Computed values

Task: estimate the r2SCAN+rVV10 result for a freestanding (110)-oriented HfO₂ thin film 8 cation layers thick, cut from the ferroelectric orthorhombic Pca2_1 phase (polar axis along c, each face with 3 extra O in peroxide form per 36 Å² surface cell) (remark: not checked against measurements).
Answer: relative change in interlayer spacing from the bulk value for cation layers 7 and 8 (layer 1 at the face with the higher vacuum level) -0.2 %

Task: estimate the r2SCAN+rVV10 result for a freestanding (001)-oriented ZrO₂ thin film 8 cation layers thick, cut from the ferroelectric orthorhombic Pca2_1 phase (P ∥ c, F⁻(ads) on the P+ face and substitutional F_O on the P− face, 1 of each per 27 Å² cell) (remark: not checked against measurements).
Answer: bulk-referenced out-of-plane strain between cation planes 7 and 8 (labeled from the face with positive bound polarization charge) -1.0 %

Task: estimate the r2SCAN+rVV10 result for a freestanding (101)-oriented Hf₀.₅Zr₀.₅O₂ thin film 8 cation layers thick, cut from the ferroelectric orthorhombic Pca2_1 phase (polar direction c, Hf/Zr/Hf/Zr plane sequence, each surface loses 3 O and gains as many NH per 37 Å² cell) (remark: not checked against measurements; it may have no barrier to the lower form; only metastable).
Answer: bulk-referenced out-of-plane strain between cation planes 7 and 8 (labeled from the face with positive bound polarization charge) -10.4 %